Formula & System & Functional & Remark & Result \\
\hline
amorphous In-Ga-Zn oxide (In:Ga:Zn = 2:1:1) & O atom (neighbours Ga at 1.84 Å (which has 4 O), In at 2.15 Å (5 O), In at 2.16 Å (6 O); 3.11 Å from the defect) at an O vacancy holding one H (charge -1; as H on metal; the missing O was bonded to 2 In and 1 Ga; nearest metals Ga at 1.5 Å, In at 1.7 Å, In at 2.3 Å, Ga at 3.8 Å and In at 3.9 Å) & LAK ΔSCF on r2SCAN geometries & not checked against measurements; a learned potential made the glass; metals trap two of the electrons, and in HSE06 such forms are almost never as stable as charge +1; without the cell's charged background, about 0.2 eV higher per unit of positive charge & O 1s core-level binding energy shift relative to the O average in the defect-free film -0.21 eV \\
isolated neutral N–N atom pair & putative electronic ground state & scalar-relativistic r2SCAN & - & ε$_{HOMO}$(R = 0.25 Å) -3.55 eV; ε$_{HOMO}$(R = 0.3 Å) -3.46 eV; ε$_{HOMO}$(R = 0.35 Å) -3.41 eV; ε$_{HOMO}$(R = 0.4 Å) -2.45 eV; ε$_{HOMO}$(R = 0.45 Å) -3.85 eV; ε$_{HOMO}$(R = 0.5 Å) -7.27 eV \\
polar Pca2₁ phase of HfO$_{2}$ with 6.25 cat.% Nd and compensating vacancies on 1.56% of O sites & stress-free, Hf$_{30}$Nd$_{2}$O$_{63}$ SQS supercell, one configuration & r²SCAN & not checked against measurements & B$_{H}$ 205 GPa; G$_{VRH}$ 105 GPa \\
Cl loss from SiCl$_{2}$* to give SiCl* and Cl* on the Si-terminated (111) facet of CoSi$_{2}$ already carrying 16.1 Si adatoms per nm² & periodic surface cell of 1.12 square nanometres & optB88-vdW//rev-vdW-DF2 & not checked against measurements & reaction energy E$_{rxn}$, non-interacting separate adsorbates -0.18 eV \\